Relaxed structures from a DFT study of these cases:
- bulk wurtzite Al0.67Sc0.33N; ordered alloy with zigzag chains of the rarer cation, stress-free
- bulk bcc Mo; stress-free
- a shorted capacitor of wurtzite Al0.67Sc0.33N (0001) between Mo(110) electrodes; 8 cation planes thick, ordered alloy with zigzag chains of the rarer cation, bcc Mo strained to fit the film, abrupt single-domain model

They can include metastable forms, forms that only their symmetry keeps from distorting, and reference structures, such as a clean host or a free molecule. Many lattices were held, and may come from another functional. Learned potentials proposed many of the starting structures, and made any amorphous part.

A periodic stack of film and electrode (48 Al, 60 Mo, 69 N and 24 Sc atoms), relaxed in r2SCAN+rVV10 with its third lattice vector free:
201
Lattice="5.6364 0 0 -2.8182 14.7152 0 2.7715 6.9593 31.2865" pbc="T T T"
Al -0.043 6.531 0.01
N 2.895 1.799 1.805
N 0.038 3.087 1.83
N 3.026 11.638 1.812
N 0.18 12.85 1.792
N 0.086 6.629 1.881
N 2.896 7.954 1.859
N 2.614 4.858 2.086
N -0.108 9.764 2.055
N 2.66 14.725 2.054
Sc 2.003 9.803 2.282
Sc -0.861 14.66 2.254
Sc 4.705 4.883 2.363
Al -0.947 8.088 2.44
Al 1.925 13.019 2.444
Al 4.65 1.663 2.475
Al 1.816 3.186 2.467
Al 1.846 6.546 2.493
Al -0.871 11.456 2.458
N 4.582 1.759 4.338
N 1.753 3.065 4.335
N 4.614 7.991 4.322
N -0.986 11.564 4.323
N 1.825 12.902 4.314
N 1.787 6.653 4.363
N 4.821 4.873 4.535
N 2.064 9.788 4.478
N -0.775 14.669 4.459
Sc 2.728 4.858 4.843
Sc -0.027 9.768 4.793
Sc 2.778 14.694 4.805
Al 2.809 1.629 4.93
Al 5.622 3.192 4.946
Al 0.003 6.553 4.939
Al 2.842 8.104 4.922
Al 2.867 11.46 4.917
Al 0.044 13.01 4.92
N 2.892 1.738 6.81
N 5.71 3.092 6.819
N 0.084 6.658 6.818
N 2.91 8 6.804
N 2.929 11.57 6.795
N 0.109 12.906 6.801
N 2.659 4.869 7.012
N -0.129 9.778 6.968
N 2.684 14.688 6.987
Sc 4.753 4.879 7.313
Sc 1.956 9.789 7.299
Sc -0.872 14.669 7.336
Al 1.854 3.185 7.412
Al 1.864 6.562 7.408
Al 4.688 8.112 7.401
Al -0.931 11.454 7.393
Al 1.885 13.005 7.404
Al 1.858 16.357 7.405
N 1.782 3.09 9.29
N 1.794 6.666 9.297
N 4.613 8.013 9.284
N 4.627 11.551 9.279
N 1.808 12.898 9.292
N 1.783 16.464 9.288
N 2.037 9.786 9.445
N 4.837 4.88 9.477
N -0.791 14.673 9.497
Sc 2.748 4.876 9.788
Sc -0.035 9.779 9.803
Sc 2.75 14.685 9.808
Al 5.64 3.196 9.885
Al 5.642 6.565 9.879
Al 2.836 8.12 9.886
Al 2.851 11.446 9.889
Al 0.026 12.988 9.894
Al 0.006 16.366 9.89
N 5.716 3.103 11.765
N 5.71 6.666 11.758
N 2.906 8.029 11.774
N 2.93 11.529 11.774
N 0.102 12.879 11.773
N 0.076 16.475 11.763
N 2.675 4.89 11.971
N -0.102 9.766 11.966
N 2.669 14.684 11.974
Sc 4.766 4.886 12.283
Al 1.854 6.575 12.331
Sc -0.859 14.674 12.267
Al 1.857 3.201 12.366
Al 4.69 8.114 12.376
Sc 1.957 9.783 12.374
Al 4.711 11.432 12.391
Al 1.884 12.978 12.364
Al 1.851 16.378 12.365
N 1.753 6.672 14.203
N 1.821 12.856 14.232
N 1.755 16.496 14.234
N -1.045 17.843 14.245
N 4.592 8.009 14.265
N 4.646 11.514 14.267
N -0.775 14.674 14.422
N 4.829 4.902 14.477
N 2.063 9.748 14.626
Sc 2.731 4.923 14.725
Sc 2.74 14.693 14.694
Al 0.044 12.984 14.84
Al 2.81 17.912 14.847
Al 5.635 6.582 14.889
Al 2.829 8.022 14.889
Sc 5.577 9.75 14.91
Al 2.886 11.477 14.912
Al -0.022 16.387 14.858
N 0.146 12.864 16.697
N -0.003 16.514 16.742
N 2.857 17.78 16.707
N 3.026 11.63 16.789
N 2.602 14.71 16.771
N 5.59 9.716 17.057
Sc 5.058 4.945 17.292
Sc 2.096 9.84 17.316
Sc 4.702 14.631 17.253
Al 1.784 16.338 17.319
Al 4.807 11.457 17.441
Al 1.9 13.059 17.354
Al 2.575 6.489 17.505
Al 5.575 7.818 17.475
Al 4.526 17.822 17.562
Mo 5.367 9.744 19.61
Mo 3.482 4.829 19.765
Mo 6.434 4.819 19.831
Mo 4.383 7.23 19.763
Mo 1.584 7.341 19.785
Mo 0.702 12.236 19.841
Mo 3.49 12.18 19.827
Mo 1.756 14.642 19.758
Mo -0.094 16.975 19.857
Mo 2.668 17.13 19.851
Mo 2.607 9.723 19.998
Mo 4.517 14.587 20.016
Mo 2.599 6.052 22.011
Mo 5.397 6.057 21.998
Mo 3.535 8.501 22.019
Mo 6.309 8.494 21.993
Mo 1.62 10.938 22.012
Mo 4.496 10.942 22.016
Mo 2.603 13.382 22.027
Mo 5.449 13.391 22.028
Mo 0.774 15.867 22.039
Mo 3.552 15.867 22.028
Mo 1.688 18.326 21.987
Mo 4.51 18.321 22.012
Mo 4.488 7.278 24.232
Mo 7.286 7.279 24.239
Mo 1.671 14.628 24.244
Mo 4.481 14.623 24.25
Mo 2.609 17.101 24.226
Mo 5.418 17.088 24.232
Mo 3.531 19.542 24.236
Mo 0.696 19.551 24.219
Mo 2.612 9.717 24.258
Mo 5.428 9.72 24.253
Mo 3.566 12.174 24.257
Mo 6.399 12.18 24.256
Mo 2.576 6.042 26.444
Mo 0.691 15.866 26.408
Mo 3.519 15.855 26.434
Mo 1.588 18.326 26.407
Mo 5.368 6.029 26.463
Mo 3.576 8.499 26.505
Mo 6.376 8.495 26.487
Mo 1.733 10.94 26.51
Mo 4.552 10.972 26.508
Mo 2.662 13.418 26.496
Mo 5.492 13.402 26.466
Mo 4.417 18.308 26.503
Mo 2.255 17.288 28.516
Mo 7.221 7.373 28.564
Mo 6.649 12.128 28.636
Mo 4.606 14.57 28.588
Mo 3.502 19.532 28.649
Mo 4.46 7.077 28.703
Mo 2.838 9.628 28.685
Mo 5.483 9.756 28.727
Mo 3.575 12.241 28.705
Mo 1.675 14.798 28.717
Mo 5.081 16.887 28.799
Mo 0.482 19.519 28.783
N 7.186 8.808 30.39
N 1.868 18.582 30.367
N 4.672 19.877 30.545
N 4.318 9.954 30.553
N 4.473 13.601 30.578
N 1.754 14.944 30.782
N 1.849 11.875 30.928
N 4.906 16.777 31.026
N 4.763 6.909 31.053
Sc 8.335 7.021 31.15
Sc 2.798 16.707 31.136
Al 5.482 8.594 31.234
Sc 5.392 11.793 31.181
Al 2.852 20.004 31.226
Al 2.6 10.199 31.274
Al 5.604 15.034 31.259
Al 5.708 18.439 31.254

A periodic stack of film and electrode (48 Al, 60 Mo, 69 N and 24 Sc atoms), relaxed in r2SCAN+rVV10 with its third lattice vector free:
201
Lattice="5.6364 0 0 -2.8182 14.7152 0 2.2003 4.7835 31.3235" pbc="T T T"
Al -0.043 3.221 0
Al 0.054 6.532 0.108
N 2.802 11.611 1.689
N -0.003 12.931 1.73
N 2.951 1.933 1.799
N 0.12 3.109 1.837
N 2.823 8.065 1.799
N 0.06 6.652 1.962
N -0.217 9.848 1.99
N 2.687 4.947 2.142
N 2.589 14.707 2.066
Sc -0.909 14.786 2.211
Al -1.008 8.154 2.408
Sc 1.86 9.834 2.354
Al -1.051 11.52 2.386
Al 1.762 13.025 2.407
Al 4.679 1.701 2.465
Al 1.871 3.27 2.506
Sc 4.764 4.883 2.479
Al 1.849 6.617 2.504
N 4.578 1.813 4.33
N -1.086 8.067 4.306
N -1.13 11.634 4.261
N 1.7 12.915 4.272
N 1.752 3.146 4.359
N 1.756 6.724 4.369
N -0.83 14.755 4.431
N 1.954 9.831 4.495
N 4.815 4.923 4.592
Sc -0.141 9.859 4.828
Sc 2.716 14.708 4.764
Al 2.794 1.689 4.935
Sc 2.709 4.937 4.877
Al -0.032 6.637 4.948
Al 2.785 8.171 4.95
Al 2.751 11.51 4.923
Al -0.068 13.069 4.887
Al -0.018 3.23 4.985
N 2.86 1.799 6.809
N 5.683 3.139 6.846
N 0.037 6.734 6.823
N 2.855 8.073 6.822
N 2.845 11.621 6.793
N 0.022 12.961 6.77
N 2.621 14.731 6.939
N 2.624 4.935 7.023
N -0.208 9.851 6.978
Sc 4.722 4.935 7.337
Sc 1.878 9.847 7.339
Sc -0.939 14.738 7.324
Al 4.639 1.684 7.414
Al 1.828 3.242 7.436
Al 1.817 6.625 7.426
Al 4.632 8.173 7.427
Al -1.013 11.528 7.412
Al 1.803 13.07 7.395
N 4.564 1.79 9.293
N 1.75 3.146 9.311
N 1.739 6.723 9.301
N 4.557 8.07 9.301
N -1.082 11.63 9.291
N 1.734 12.969 9.277
N 4.793 4.931 9.496
N 1.966 9.849 9.486
N -0.849 14.743 9.467
Sc 2.697 4.937 9.825
Sc -0.122 9.848 9.836
Sc 2.709 14.737 9.842
Al 2.786 1.696 9.912
Al 5.599 3.238 9.905
Al -0.041 6.623 9.907
Al 2.776 8.167 9.908
Al 2.775 11.532 9.903
Al -0.037 13.073 9.907
N 5.673 3.135 11.782
N 0.03 6.724 11.778
N 2.85 8.066 11.782
N 2.862 11.633 11.781
N 0.049 12.977 11.786
N 0.044 16.509 11.789
N 2.611 4.936 11.99
N -0.193 9.84 11.986
N 2.638 14.745 11.983
Sc 4.719 4.928 12.287
Sc 1.903 9.849 12.314
Al 1.814 3.234 12.391
Al 1.801 6.631 12.395
Al 4.624 8.155 12.4
Al 4.642 11.531 12.39
Al 1.827 13.074 12.41
Sc -0.921 14.745 12.36
Al 1.818 16.415 12.416
N 1.735 3.124 14.265
N 1.707 6.745 14.272
N 4.532 8.049 14.276
N 4.581 11.628 14.258
N 1.763 12.979 14.285
N 1.738 16.513 14.296
N 4.801 4.923 14.424
N 1.989 9.855 14.468
N -0.84 14.746 14.524
Sc 2.69 4.938 14.718
Sc -0.111 9.827 14.771
Al 5.601 3.254 14.884
Al 5.567 6.605 14.892
Al 2.762 8.161 14.899
Al 2.812 11.531 14.881
Al -0.018 13.054 14.9
Sc 2.706 14.752 14.872
Al -0.033 16.438 14.932
N 5.67 3.153 16.764
N 2.56 4.942 16.795
N 5.601 6.705 16.782
N 2.816 8.05 16.799
N 2.934 11.631 16.752
N 0.089 12.927 16.764
N 0.052 16.566 16.828
N -0.172 9.807 16.899
N 2.619 14.751 17.044
Sc 4.627 4.909 17.337
Sc 1.904 9.87 17.299
Al 1.807 3.318 17.395
Al 1.755 6.562 17.35
Al 4.603 8.19 17.414
Al 4.719 11.465 17.404
Al 1.869 13.04 17.407
Sc -0.882 14.722 17.365
Al 1.837 16.444 17.44
Mo 2.346 14.719 19.7
Mo 1.472 4.962 19.921
Mo 0.378 9.851 19.916
Mo 0.437 17.153 19.927
Mo 3.279 17.266 19.922
Mo 5.225 7.293 20.001
Mo 2.419 7.412 19.962
Mo 1.308 12.295 20
Mo 4.135 12.343 20.012
Mo 4.244 4.882 20.125
Mo 3.279 9.872 20.065
Mo -0.502 14.716 20.118
Mo 1.399 8.605 22.15
Mo 1.423 15.966 22.103
Mo 4.17 15.955 22.125
Mo 2.337 3.671 22.152
Mo 5.181 3.696 22.156
Mo 6.158 6.144 22.162
Mo 3.281 6.162 22.181
Mo 4.255 8.594 22.166
Mo 2.319 11.029 22.159
Mo 5.154 11.049 22.169
Mo 0.471 13.51 22.155
Mo 3.231 13.499 22.15
Mo 4.226 4.912 24.391
Mo 7.042 4.914 24.402
Mo 2.359 7.377 24.399
Mo 5.167 7.376 24.4
Mo 3.279 9.831 24.395
Mo 6.109 9.83 24.389
Mo 1.373 12.275 24.389
Mo 4.208 12.279 24.366
Mo 2.323 14.737 24.365
Mo 5.141 14.739 24.368
Mo 0.458 17.192 24.362
Mo 3.278 17.181 24.397
Mo 3.289 6.128 26.643
Mo 6.097 6.147 26.593
Mo 1.464 8.597 26.648
Mo 4.239 8.618 26.637
Mo 2.374 11.072 26.604
Mo 5.147 11.062 26.633
Mo 0.418 13.513 26.578
Mo 3.254 13.518 26.554
Mo 1.372 15.969 26.574
Mo 4.259 15.981 26.605
Mo -0.489 18.394 26.639
Mo 2.321 18.388 26.626
Mo 2.339 14.788 28.531
Mo 6.899 5.001 28.719
Mo 6.277 9.867 28.702
Mo 4.174 12.267 28.747
Mo 2.427 7.312 28.758
Mo 5.121 7.439 28.784
Mo 1.344 12.434 28.836
Mo 4.149 4.862 28.873
Mo 5.041 14.71 28.939
Mo 0.484 17.154 28.941
Mo 3.306 17.234 28.979
Mo 3.198 9.882 29.105
N 6.776 6.575 30.5
N 3.866 7.984 30.482
N 3.991 11.317 30.726
N 1.472 9.692 30.888
N 1.269 12.74 30.91
Sc 1.903 14.674 31.109
Al 4.787 16.281 31.104
N 4.101 4.955 31.182
Al 5.07 12.881 31.214
Al 2.022 17.921 31.152
Sc 4.915 19.377 31.215
Al 5.005 6.525 31.279
Sc 5.033 9.646 31.303
